DFT results

At the r2SCAN level, CaAu4Al2 (I4/mmm) shows a N(EF) of 0.28 per eV per atom.

At the r2SCAN+rVV10 level, CsHgAsS3 (#14) shows an effective electron mass at 8° to the c direction of 0.31 m_e, an electron effective mass along b of 0.45 m_e and a me* (8° from a*) of 1.2 m_e.